First-principles data

[TASK] V_O near the interfaces of a HfO2/SiO2 bilayer on Si(110), in the a-HfO2 film, 0.9 Å past its first interface with SiO2 (interface 2 of the stack), site's bonded neighbours: 3 Hf (remark: one site in one model; a lower structure may be missing; the same calculation in HSE06 missed its lab check): U_eff = E(q+1) + E(q−1) − 2E(q) at q = +1 = -0.26 eV
[DD-PBE0] interstitial O in amorphous In-Ga-Zn oxide (In:Ga:Zn = 1:2:1), at a site where it rests at charge 0 as a peroxide ion, with O bonded to Ga at 1.93 Å, Zn at 2.11 Å, and O bonded to Ga at 1.93 Å, In at 2.23 Å (remark: a learned potential made the glass; not checked against measurements, and a related check on crystals missed; a single hole may be bound too weakly; one site in one model): effective U parameter (correlation energy) = -0.27 eV
[HSE06 (relaxed in HSE06)] O interstitial in amorphous InGaZnO4, at a site where it rests at charge 0 as a peroxide ion, with O bonded to Zn at 1.97 Å, Zn at 2.02 Å, In at 2.52 Å, and O bonded to Ga at 1.92 Å, In at 2.23 Å (remark: a learned potential made the glass; not checked against measurements, and a related check on crystals missed; one site in one model; a lower form of another sort isn't counted): effective U parameter (correlation energy) = -0.99 eV
[HISS] substitutional N at the O site in amorphous In2O3, at an O site with original In–O bond lengths of 2.10, 2.18, 2.21 and 2.22 Å (remark: a learned potential made the glass; not checked against measurements, and a related check on crystals missed; a single hole may be bound too weakly; one site in one model): effective U parameter (correlation energy) = -0.34 eV
[HISS] N on O's site in amorphous In-Ga oxide (In:Ga = 1:5), at an O site originally bonded to Ga at 1.89 Å, Ga at 1.93 Å, Ga at 2.06 Å, Ga at 2.28 Å (remark: a learned potential made the glass; not checked against measurements, and a related check on crystals missed; a single hole may be bound too weakly; one site in one model; includes a lasting rearrangement of the glass): effective U parameter (correlation energy) = 0.65 eV
[DD-PBE0] N on O's site in amorphous In-Ga-Zn oxide (In:Ga:Zn = 2:3:1), at an O site originally bonded to Ga at 1.85 Å, Ga at 2.02 Å, In at 2.09 Å (remark: a learned potential made the glass; not checked against measurements, and a related check on crystals missed; a single hole may be bound too weakly; one site in one model; includes a lasting rearrangement of the glass): effective U parameter (correlation energy) = -0.31 eV
[r2SCAN] one C atom replacing Si in the vicinity of the SiO2/4H-SiC(1-100) interface, 1.1 Å into the 4H-SiC from interface 1, at a site bonded to 3 C + 1 O (remark: one site in one model; includes a wider rearrangement of the stack; its rebonding leaves an atom further out short of a bond; the same calculation in HSE06 missed its lab check): U_eff = E(q+1) + E(q−1) − 2E(q) at q = +1 = 0.00 eV
[DD-PBE0] N on O's site in amorphous Ga2O3, mean over sites (remark: a learned potential made the glass; not checked against measurements, and a related check on crystals missed; a single hole may be bound too weakly): effective U parameter (correlation energy) = 0.15 eV
[DD-PBE0] O interstitial in an amorphous In-Zn mixed oxide (In:Zn = 1:5 by moles of metal), at a site where it rests at charge 0 as a peroxide ion, with O bonded to Zn at 1.99 Å, In at 2.21 Å, and O bonded to Zn at 2.03 Å, In at 2.20 Å, In at 2.47 Å (remark: a learned potential made the glass; not checked against measurements, and a related check on crystals missed; a single hole may be bound too weakly; one site in one model; includes a lasting rearrangement of the glass): effective U parameter (correlation energy) = -0.92 eV
[r2SCAN] silicon dangling bond with two Si neighbors and one O neighbor, near the interface between Si(001) and Al2O3, 0.6 Å deep in Si, interface 2, bottom Si(001)/Al2O3 interface (remark: one site in one model; the same calculation in HSE06 failed its lab check): U_eff = E(q+1) + E(q−1) − 2E(q) at q = 0 = 0.29 eV
[HSE06 (relaxed in HSE06)] O interstitial in an amorphous Ga-Zn mixed oxide (Ga:Zn = 5:1 by moles of metal), at a site where it rests at charge 0 as a peroxide ion, with O bonded to Ga at 1.82 Å, and O bonded to Zn at 1.92 Å, Ga at 1.92 Å (remark: a learned potential made the glass; not checked against measurements, and a related check on crystals missed; one site in one model): effective U parameter (correlation energy) = -0.27 eV
[HSE06 (relaxed in HSE06)] N occupying the oxygen site in amorphous 2:1:1 In-Ga-Zn oxide, O site, original bond lengths 1.97 Å (Zn) and 2.16, 2.18, 2.26 Å (In) (remark: a learned potential made the glass; not checked against measurements, and a related check on crystals missed; one site in one model): effective U parameter (correlation energy) = 0.04 eV
[DD-PBE0] interstitial O2 in an amorphous In–Ga–Zn oxide with atomic ratio In:Ga:Zn = 1:3:2, at the edge of a void, where it stays an S = 1 O2 molecule at net charge 0, neither O attached to a metal atom (remark: a learned potential made the glass; not checked against measurements, and a related check on crystals missed; one site in one model): effective U parameter (correlation energy) = 0.18 eV
[r2SCAN] a Si vacancy near the interface of SiO2 on Si0.75Ge0.25(110) strained to Si, 4.5 Å into the Si0.75Ge0.25 from interface 2, at a site bonded to 1 Ge + 3 Si (remark: one site in one model; a nearby site is lower; a lower state of another sort isn't counted; the same calculation in HSE06 missed its lab check): U_eff = E(q+1) + E(q−1) − 2E(q) at q = -2 = 0.41 eV
[HSE06 (relaxed in HSE06)] substitutional N on the O site in amorphous In-Ga-O (In:Ga = 1:2), at an O site with original Ga–O bond lengths of 1.86, 1.87 and 2.06 Å (remark: a learned potential made the glass; not checked against measurements, and a related check on crystals missed; one site in one model): effective U parameter (correlation energy) = 0.18 eV
[HSE06] interstitial O in amorphous In-Ga-Zn-O with an In:Ga:Zn atomic ratio of 2:1:2, site relaxing to a peroxide at q = 0, with O–Ga = 1.98 Å and O–In = 2.24 Å on one O, O–Zn = 1.95 and 1.99 Å on the other (remark: a learned potential made the glass; not checked against measurements, and a related check on crystals missed; a single hole may be bound too weakly; one site in one model; a lower form of another sort isn't counted): effective U parameter (correlation energy) = -1.27 eV